{"formula": "Al replacing Ga near the interface of an amorphous Al2O3 layer on amorphous InGaZnO4", "case": "at a depth of 2.2 Å in amorphous InGaZnO4 from interface 1, 5-fold coordinated by O", "xc": "DFT-HSE06", "remark": "one site in one model; a metastable level; includes a wider rearrangement of the stack; involves a charge at which the stack's own anions bond to each other; this method missed its lab check", "E(+2/+1) − EV, with EV of amorphous InGaZnO4 [eV]": 1.88, "thermodynamic transition level (+2/+1), energy below the conduction band minimum of amorphous InGaZnO4 [eV]": 0.74, "E(+2/+1) − EV, with EV of amorphous Al2O3 [eV]": 1.47, "thermodynamic transition level (+2/+1), energy below the conduction band minimum of amorphous Al2O3 [eV]": 3.96}
{"formula": "C replacing O near the interface of an amorphous SiO2 layer on amorphous InGaZnO4", "case": "1.7 Å into the a-InGaZnO4 from interface 1", "xc": "TASK", "remark": "one site in one model; the glass itself may hold the carrier; includes a wider rearrangement of the stack; an unsure charge correction; the same calculation in HSE06 missed its lab check", "E(+4/+2) − EV, with EV of amorphous InGaZnO4 [eV]": 2.13}
{"formula": "Zn replacing Hf near the interface of an amorphous HfO2 layer on amorphous InGaZnO4", "case": "at a depth of 2.6 Å in amorphous HfO2 from interface 2, 6-fold coordinated by O", "xc": "TASK", "remark": "one site in one model; the glass itself may hold the carrier; includes a wider rearrangement of the stack; involves a charge at which the stack's own anions bond to each other; not converged with the cell's size; the same calculation in HSE06 missed its lab check", "E(+1/-2) − EV, with EV of amorphous InGaZnO4 [eV]": 0.81}